Computed values

pristine TiN(100), reaction [C2H5S]* + Ru(EtCp)2 → EtCp* + [C2H5S]Ru(EtCp) (Ru(EtCp)2 = bis(ethylcyclopentadienyl)ruthenium) at a full inhibitor layer of diethyl disulfide (bound by Et2S2 → 2 C2H5S*; 2.8 per nm²), less one molecule per cell,, supercell area of 1.78 nm²
functional: r2SCAN+rVV10
remark: not checked against measurements
net reaction energy with reactants and products at infinite separation: 2.08 eV

amorphous HfO2 (6.7 OH per nm²) that has undergone O-H* + MoOF4 → O-MoOF3* + HF, reaction MoOF3* + H2 → MoHOF2* + HF, supercell area of 1.19 nm²
functional: ωB97M-V//r2SCAN+rVV10
remark: not checked against measurements; an unconfirmed saddle; one patch of a glass that a learned potential made; the precursor's own reaction is doubtful
transition-state energy relative to the adsorbed state: 1.16 eV
transition-state energy relative to the separated reactants: 1.06 eV

methylated a-SiO2 (SiOCH model) with 2.8 Si-CH3 and 1.4 OH per nm², reaction O-H* + Ni(dmap)2 → O-Ni(dmap)* + Hdmap (Ni(dmap)2 = bis(1-dimethylamino-2-propoxo)nickel), lateral cell area 1.45 nm², under 10 Pa of gas
functional: transition-state theory on ωB97M-V//r2SCAN+rVV10
remark: r2SCAN+rVV10 missed its lab check on sticking probabilities; a lower path may exist; a spin crossing wasn't calculated; one patch of a glass that a learned potential made; the slab may have a lower form
Arrhenius activation energy of the reaction from the adsorbed state at 250 °C: 0.25 eV
log k (base 10, k in s⁻¹) for the surface reaction from the adsorbed state at 250 °C: 11.6
log10(k_−1/s⁻¹) for the reverse step at 250 °C: 9.9
log10 of the reaction probability per surface collision at 250 °C: 0.0

W(110) (clean surface), reaction Hf(MeCp)2Me2 → C14H19Hf* + H* (by C-H scission; Hf(MeCp)2Me2 = dimethylbis(methylcyclopentadienyl)hafnium) at a full inhibitor layer of acetylacetone (enol) (bound by Hacac → C5H7O2* + ½ H2; 2.7 per nm²), supercell area of 1.48 nm²
functional: r2SCAN+rVV10
Bader net atomic charge of the reacting W at the saddle point: 0.22 e
Bader net atomic charge of the reacting C at the saddle point: -0.14 e
Bader net atomic charge of the reacting H at the saddle point: -0.27 e

bare Ru(0001), reaction [C8H18O3P]H* + Ru(EtCp)2 → [C8H18O3P]Ru(EtCp)* + EtCpH (Ru(EtCp)2 = bis(ethylcyclopentadienyl)ruthenium) at a full inhibitor layer of octylphosphonic acid (bound by OctPO3H2 → PC8H18O3* + ½ H2; 5.7 per nm²), 1.57 nm² cell
functional: r2SCAN+rVV10
remark: not checked against measurements; a lower path may exist; an inhibitor lifts off the surface, over an unknown barrier; from a constrained structure, not a true saddle
transition-state energy relative to the separated reactants: 11.12 eV
transition-state energy relative to the adsorbed state: 11.58 eV

Cu(111) (clean surface), reaction Ru(EtCp)2 → C14H17Ru* + H* (by C-H scission; Ru(EtCp)2 = bis(ethylcyclopentadienyl)ruthenium) at a full inhibitor layer of butyltrihydroxysilane (bound by Si(nBu)(OH)3 → SiC4H11O3* + ½ H2; 5.4 per nm²), less one molecule per cell,, lateral cell area 1.48 nm², under 10 Pa of gas
functional: transition-state theory on rev-vdW-DF2//r2SCAN+rVV10
remark: not checked against measurements; a higher saddle may lie on the way; an unconfirmed saddle; assumes that the H is carried off; the inhibitors move aside, over an unknown barrier; the reference layer relaxed to a lower form; with estimated vibrations
log10 of the net turnover frequency in s⁻¹ at 150 °C, neglecting competing reactions: -31.0
log10 of the net turnover frequency in s⁻¹ at 250 °C, neglecting competing reactions: -25.2
log10 of the net turnover frequency in s⁻¹ at 350 °C, neglecting competing reactions: -21.2